Computed values

zinc-blende GaAs [F-43m], O on As's site, charge 0, spin 1/2, about C3v symmetry, nucleus: As with 4 Ga at 2.45 to 2.51 Å, 4.57 Å from the atom with the most spin, mean of 6 alike / r2SCAN on HSE06 geometries (remark: this charge is never the stable one) / CQ(⁷⁵As): 32.2 MHz / N↑ − N↓ in the atom's Voronoi cell: 0.007 electrons